Computed values

Task: estimate the scalar-relativistic MP2 result for an isolated Zn⁰–W⁰ atom pair (different orbitals for different spins, lowest state found) (remark: less sure, as one determinant describes the pair poorly; unlike r2SCAN's).
Answer: net number of unpaired spins (1.6 Å apart) 6

Q: What does rev-vdW-DF2 give for the reaction N2* → 2 N* on Ni/Si-terminated NiSi(010) (axes b < a < c) (remark: a much lower path may exist)?
A: The N-N distance in the transition state (breaking bond) is 1.82 Å, the magnitude of the transition state's imaginary frequency (rigid slab) is 409 cm-1, the net Bader charge on the adsorbate in the transition state is -2.46 e and the zero-point correction to the forward barrier is -0.06 eV.

Q: What does r2SCAN+rVV10 give for a surface O atom (bonded to 2 Ti, and to Mo of the adsorbate; level with the adsorbate-free surface's top heavy atom; one of 2 alike) beside the adsorbed product of the step MoO2Cl2 → MoO2Cl* + Cl* on bare (110) surface of rutile TiO2 (surface coverage 0.87 nm⁻²) (remark: the product may have lower forms)?
A: The shortest bond length O-Ti is 2.01 Å, the longest bond length O-Ti is 2.04 Å and the bond length O-Mo (to the adsorbate) is 2.03 Å.

Task: estimate the HSE06-D3(BJ)//r2SCAN+rVV10 result for the reaction Cl* + H* → HCl(g) (recombinative desorption) at the two atoms of one dimer (Si-Cl and Si-H) on H-passivated Si(001)-2×1, except at the reaction site, with a single subsurface As atom just below that site (surface supercell of 2.36 nm²) (remark: not checked against measurements; its electronic state is in doubt).
Answer: reaction energy (to the separated products) 2.06 eV, reaction energy (to the adsorbed products, before desorption) 1.86 eV and desorption energy of the gaseous product 0.20 eV

Q: What does PBEsol + Landauer transport give for the asymmetric 43.1° grain boundary (3 -15 5)/(13 -9 3) (Σ37) in fcc Rh (remark: the same calculation in r2SCAN missed its lab check)?
A: The specific resistance is 0.425 fΩ m², the mean electron reflection probability (incident from the (3 -15 5) grain) is 50.3 %, the mean electron reflection probability (incident from the (13 -9 3) grain) is 49.4 % and the Landauer conductance per area is 1.171 ×10¹⁵ S/m².

Task: estimate the RPBE on r2SCAN geometries result for the Si primary knock-on atom (PKA) in ordered Si0.5Ge0.5 [F-43m] (one 11.9 eV recoil event along [0.27 -0.77 1] in a 144-atom cell at 0 K, 4-fold coordinated by Ge, launched 48° from the vector to a bonded neighbour, initial line of flight passing 1.0 Å from the Si atom 3.8 Å ahead) (remark: not checked against measurements).
Answer: energy stored in the relaxed damage 5.64 eV

Q: What does transition-state theory on rev-vdW-DF2//r2SCAN+rVV10 give for the reaction MoCl5 → MoCl4* + Cl* at a full inhibitor layer of tris(dimethylamino)(methyl)silane (bound by SiMe(NMe2)3 → SiC5H15N2* + C2H6N*; 1.3 per nm²), less one molecule per cell, on bare W(110) (1.48 nm² cell, gas at 10 Pa) (remark: not checked against measurements; other bonds change too; the product can fall back, so it assumes a further step that takes 1 s; with estimated vibrations)?
A: The log10 of the net rate per site in s⁻¹, ignoring competing reactions (250 °C) is 2.1, the log10 of the net rate per site in s⁻¹, ignoring competing reactions (400 °C) is 1.8 and the log10 of the net rate per site in s⁻¹, ignoring competing reactions (550 °C) is 1.7.

Q: What does DFT-PBEsol give for the B step (close-packed, with a triangular microfacet) on the (111) surface of CoSi2 (fluorite structure, unreconstructed, terrace ending in a whole Si-Co-Si layer, one layer high, from the vicinal (331) surface with terraces 7.6 Å wide, second lowest-energy edge termination in PBEsol at midway chemical potentials, whose least coordinated atom is Si with 4 neighbours, with 1 more Si atom per period than the crystal and its terraces would have, for the Si atom with 4 neighbours within 2.76 Å)?
A: The outward displacement from the bulk site (normal to the vicinal surface) is 0.03 Å and the mean change in its bond lengths from the bulk is -2.3 %.